- Al3AgNi(11-20) (R3m), film thickness 5.7 Å: GGA-PBEsol surface energy 1.28 J/m2
- BaIn2Te4 (I422), (100) surface, 4.2 Å film: r2SCAN+D3(BJ)-ATM surface energy 0.28 J/m2